DFT results

Compound & Symmetry & Functional & Result \\
\hline
K4ZnP2S8 & P-1 & r2SCAN+rVV10 shifted to the HSE06 gap & index of refraction at 589 nm along a principal axis tilted 37° from a 2.05; RI at 589 nm (43° from the c axis) 2.09; RI at 589 nm (47° from the c axis) 2.16 \\
Ta-Fe compound TaFe$_{5}$ & #216 & r²SCAN & N(E$_{F}$) with SOC 0.60 per eV per atom; cohesive energy with SOC 5.13 eV atom⁻¹ \\
Cu-Au-Zn compound Cu$_{5}$AuZn$_{7}$ & #44 & r²SCAN & interband ε$_{2}$ at 3 eV 9.3; interband ε$_{2}$ at 5 eV 4.8 \\
Sr-Pd-In compound SrPdIn & #57 & r²SCAN & average Bader volume per Sr atom 21.0 Å³; average Bader volume per Pd atom 28.6 Å³; average Bader volume per In atom 27.4 Å³ \\
olivine LiMnAsO$_{4}$ & - & HSE06 & largest magnitude of the magnetisation integrated over one Mn-centred atomic sphere 4.25 μ_B \\
BaCmF$_{5}$ & #15 & HSE06 & calculated E$_{g}$ (direct) 7.24 eV; calculated E$_{g}$^SOC 6.37 eV \\
Mo-Ni-Pt compound MoNiPt$_{4}$ & #13 & r²SCAN & largest local spin moment inside an integration sphere 1.02 μ_B \\
HI$_{3}$O$_{8}$ & #14 & r2SCAN+rVV10 & electron effective mass in a direction tilted 19 degrees from the perpendicular to the ab plane 0.34 m₀; electron m* (∥ b) 1.0 m₀; electron effective mass at 19° from the a axis 1.3 m₀ \\
Cr-Ni-Pd compound Cr$_{2}$Ni$_{6}$Pd & #12 & r²SCAN & magnetic moment per atom 0.0 Bohr magnetons per atom \\
scandium americium oxide ScAm$_{3}$O$_{6}$ & #148 & r²SCAN & volume per atom 15 Å³/atom \\
cesium magnesium scandium fluoride Cs$_{2}$Mg$_{3}$ScF$_{12}$ & #166 & r²SCAN & μ$_{0M}$ 0.041 T; degree of spin polarisation at the Fermi energy -100 % \\
mercury indium selenide Hg$_{2}$InSe & #12 & r2SCAN+rVV10 & average Bader volume per Hg atom 30.2 Å³; average Bader volume per In atom 21.3 Å³; average Bader volume per Se atom 32.2 Å³ \\